Calculated properties

## In DB (neighbors: 2 P, 1 O) near the HfO<sub>2</sub>/InP(001) interface (In-terminated InP), 0.9 Å into the InP from interface 2, the lower cation-terminated (001) face of InP against HfO2, total charge +1, reaction: In-H + H in a bond of the channel → bare In + H2
r2SCAN results
remark: one path at one site in one model; the bonds that change differ from those named; not checked against measurements
transition state (TS) energy with the zero set at the non-interacting neutral dangling bond, gas-phase H<sub>2</sub> and InP valence-band-edge hole: 0.02 eV